GGA-PBEsol run on GeHfO₄ (Cmmm, No. 65) finished: isotropic aggregate V_S = 3.824 km s⁻¹, Debye characteristic temperature from elastic data = 570.0 K
MACE-MPA-0 (machine-learned potential) run on intermetallic Yb₃LuCo₈ (P4̄m2, No. 115) finished: isotropic aggregate V_S = 1.607 km s⁻¹, Debye characteristic temperature from elastic data = 219.1 K
GGA-PBEsol run on strontium magnesium sulfide (SrMgS₄) (I222, No. 23) finished: isotropic aggregate V_S = 2.901 km s⁻¹, Debye characteristic temperature from elastic data = 347.7 K
SevenNet-0 (machine-learned potential) run on ordered Mg₂.₅Cd₀.₅Ir₂Ag (I4/mmm, No. 139) finished: isotropic aggregate V_S = 1.290 km s⁻¹, Debye characteristic temperature from elastic data = 170.9 K
LC-ωPBE run on Li₂S₂SeSi (Cc, No. 9) finished: isotropic aggregate V_S = 2.706 km s⁻¹, Debye characteristic temperature from elastic data = 330.3 K